Simulation summary

## NaLi2ScP2 (space group P-3m1)
mBEEF results
effective mass of electrons: 0.59 mₑ

## ordered Rb<sub>0.75</sub>Na<sub>0.25</sub>HPo (space group Imm2, orthorhombic)
r²SCAN results
remark: without LO-TO splitting
ω<sub>max</sub>(Γ): 4255 1/cm

## BaMg<sub>4</sub>SiSn<sub>2</sub> (space group P4/mmm, tetragonal)
LDA results
average volume per atom: 25 A^3/atom

## LaIrGa3 (space group I4mm), on the lattice of LaNiGa3
HSE results
DOS within ~0.2 eV of E<sub>F</sub>: 0.462 states/eV per atom